- TiHf2SiO8 in Cmm2: PBE longest Si bond length in the first coordination shell 1.911 Å
- AuSbTe2 in P3m1: PBEsol formation energy 0.16 eV/atom